HISS run on tetragonal Au1 Cu1 Ti4 (space group P4/mmm, #123) finished: computed E_gap = 0.0 eV
GAM run on monoclinic Cd1 Cu1 Ga1 Te3 (space group Cm, #8) finished: volume per atom = 33 Å^3/atom
HSEsol run on monoclinic As1 In3 S2 Se4 (space group Cm, #8), using the Sb3AsS2Se4 cell parameters finished: computed E_gap = 0.9 eV
LDA run on CdSiAs2 (space group P-4m2) finished: N(E) within ~0.2 eV of EF = 0.099 states/eV per atom, G_Hill = 27.22 GPa, Young's modulus (Voigt–Reuss–Hill average) = 72.35 GPa, C11 = 102.9 GPa, C12 = 46.55 GPa, C13 = 56.83 GPa
HSE06 run on SnSi5C6 (space group P1) finished: volume per atom = 12 Å^3/atom
TPSS run on ferroelectric LiTaO3 (space group R3c, #161) finished: computed E_gap = 4.0 eV; vs experiment: band gap 4.7 eV
PET-OMat-S (machine-learned potential) run on tetragonal Ir1 Ti4 Zn3 (space group P4/mmm, #123) finished: lowest zone-centre optic mode frequency (negative when imaginary) = 47.43 cm-1
PBEsol run on trigonal Ge1 O6 Sr1 Te1 (space group P312, #149) finished: lowest zone-centre optic mode frequency (negative when imaginary) = 123.9 cm-1, orientationally averaged electronic relative permittivity εr,∞ = 3.510, directionally averaged long-wavelength refractive index = 1.873, signed birefringence (nε − nω) = -0.182
PBEsol run on trigonal As1 In6 P3 Sb2 (space group P3m1, #156) finished: C44 = 22.16 GPa, VRH Poisson's ratio = 0.302, empirical-model Hv = 3.726 GPa, polycrystalline longitudinal sound velocity = 4.058 km s⁻¹, polycrystalline shear wave velocity = 2.160 km s⁻¹, θD from elastic constants = 234.4 K
r2SCAN run on rhombohedral As1 Au1 Ba2 (space group R-3m, #166) finished: ΔEf = -1.1 eV atom⁻¹
rVV10 run on rhombohedral Te2 V1 (space group R3m, #160) finished: lowest zone-centre optic mode frequency (negative when imaginary) = 86.17 cm-1
PBEsol run on rhombohedral La1 Na1 Te2 (space group R-3m, #166) finished: static k value = 15
r2SCAN run on trigonal Bi1 K3 Nb2 O9 (space group P-3m1, #164) (remark: doubtful) finished: directional harmonic mean hole mass ⟨1/mh*⟩⁻¹ = 1.428 m_e
WC run on cubic Al1 Ba1 F6 (space group Fm-3m, #225) finished: volume per atom = 21 Å^3/atom
HSE06+D3(BJ) run on monoclinic S1 Se1 Te4 Zr2 (space group Pm, #6) finished: computed E_gap = 0.0 eV
PET-OMat-S (machine-learned potential) run on tetragonal Ag1 Ni3 Ru2 (space group P4/mmm, #123), using the Fe2Ni3Ag cell parameters finished: lowest zone-centre optic mode frequency (negative when imaginary) = 100.2 cm-1